DFT results

Task: estimate the r2SCAN shifted to the HSE06 gap result for V3AsTe3 [P6_3/m].
Answer: RI (long-wavelength limit) 6.01, high-frequency dielectric constant 36.1, refractive index at 589 nm 3.17, optical anisotropy Δn in the long-wavelength limit 0.956, birefringence Δn at 589 nm 0.595 and energy at which direct absorption first reaches 1 per micrometre 0.27 eV

Q: What does r2SCAN meta-GGA give for Sr2MgReO6 [C2/m]?
A: The unscreened plasma frequency is 1.64 eV, the rms Fermi velocity ⟨v_F²⟩^(1/2) is 1.88 ×10⁵ m/s, the ρλ is 37.6 ×10⁻¹⁶ Ω m², the lowest Drude plasma frequency is 1.44 eV, the ħω_p (max) is 1.84 eV and the electrical resistivity times electron mean free path (ρ·λ) for transport along the best axis is 31.2 ×10⁻¹⁶ Ω m².

Task: estimate the r2SCAN+U shifted to the HSE06 gap result for Mn4(PO4)3 [Cc].
Answer: computed absorption threshold measured from the band-gap energy 0.24 eV, energy at which direct absorption first reaches 10 per micrometre 2.07 eV, direct optical absorption coefficient α at λ = 589 nm 15 per μm and ideal solar conversion efficiency of a 0.5 micron thick PV cell without phonon-assisted absorption 21.9 %

Task: estimate the r2SCAN meta-GGA result for Mg5In6 [P-1].
Answer: partial DOS of In 5s states at EF per eV and In atom 0.097 and partial DOS of In 5p states at EF per eV and In atom 0.46

Q: What does r2SCAN+U give for MgV3O4F4 [Pm]?
A: The magnetization M is 0.4 μ_B/atom.

Task: estimate the r2SCAN+rVV10 result for struvite (NH4MgPO4·6H2O).
Answer: hole effective mass along [010] 7.0 m_0 and effective hole mass parallel to a 47 m_0

Task: estimate the r2SCAN+rVV10 result for Cu2ZnGeTe3S [Cm].
Answer: B/G 2.21, longitudinal elastic wave velocity (vl) 4.17 km/s, transverse sound velocity 2.22 km/s, mean sound velocity vm 2.48 km/s, TD 254 K and minimum lattice thermal conductivity 0.57 W m⁻¹ K⁻¹

Task: estimate the r2SCAN+rVV10 shifted to the HSE06 gap result for FrKAt2 [R-3m].
Answer: RI at 589 nm (polarization ⊥ c) 1.87 and refractive index nc at 589 nm 1.88

Q: What does r2SCAN meta-GGA give for ScMgPd2Ga2 [P-3m1]?
A: The average atomic basin volume of scandium from Bader analysis is 11.3 Å3, the average atomic basin volume of magnesium from Bader analysis is 5.8 Å3, the average atomic basin volume of palladium from Bader analysis is 23.8 Å3 and the average atomic basin volume of gallium from Bader analysis is 17.9 Å3.

Q: What does r2SCAN+rVV10 give for BaTi8S16 [P-3m1]?
A: The real part ε1 of the complex permittivity for 633 nm light is 6.9 and the imaginary part of the dielectric function at 633 nm is 9.5.

Task: estimate the r2SCAN meta-GGA result for Zr2VGa2 [P4/mbm].
Answer: ρ × λ (worst axis) 80.1 ×10⁻¹⁶ Ω m²

Task: estimate the r2SCAN meta-GGA result for ZrCoZn11 [C2/m].
Answer: DOS at the Fermi level 0.32 per eV per atom